Formula  System  Theory  Remark  Core-level Zn 2p3/2 binding energy (from the vacuum level of the adsorbate-free surface, calibrated to one measured line) [eV]
wurtzite ZnO(10-10) fluorinated to 11.9 F/nm²  surface Zn atom (bonded to 2 F and O, and to Cl of the adsorbate; 0.1 Å below the adsorbate-free surface's top heavy atom; one of 2 alike) beside reacted SiHCl3 (split into Cl2HSi (on O) and Cl (on Zn)), coverage 0.75 per nm²  r2SCAN ΔSCF on r2SCAN+rVV10 geometries  its lab check passed, but had no case like this; the surface is metastable, as it has a lower form; its calibration, in a metal, may not carry over; other products may be lower  1028.74